Calculated properties

formula  space group  system  method  result
Bi2GeS4  R-3m  (0001) surface  r2SCAN+rVV10  specific surface energy 0.14 J/m2
Li4Mo3O8  C2  -  r2SCAN+DMFT at 600 K, paramagnetic  largest DMFT instantaneous local moment m_inst along the spin quantisation axis 1.67 Bohr magnetons; largest long-lived local moment along one axis in paramagnetic DMFT 0.33 Bohr magnetons; DMFT band gap in the paramagnetic phase 0.0 eV
NbRh4In3  I4/mmm  (114) surface  r2SCAN  specific surface energy 1.40 J/m2
Ir₃Si₂  P-3m1, trigonal  (10-13) surface  r2SCAN  electron work function 5.06 eV